* ordered Rb$_{1.5}$K$_{0.5}$HgPb (#6): DFT (LDA) (remark: doubtful: the gap is so narrow that the bands may be crossed or inverted) theoretical energy gap 0.08 eV
* NiAlSn (#107): DFT-HSE06 theoretical energy gap 0.00 eV
* Fe$_2$Rh$_5$Pt (#139): DFT-PBEsol theoretical energy gap 0.00 eV
* RbAgC$_2$ (#131): DFT-HSE06 theoretical energy gap 3.80 eV
* double perovskite Sr$_2$AlTaO$_6$ (#225): DFT-HSE06 theoretical energy gap 5.21 eV
* V4AuAlB2 (P-6m2): DFT-HSE06 theoretical energy gap 0.00 eV
* Pd$_5$AuSn$_3$ (#193), at 5 GPa: SG4 theoretical energy gap 0.00 eV
* PbHg$_4$S$_5$ (#119): DFT-HSE06 theoretical energy gap 0.90 eV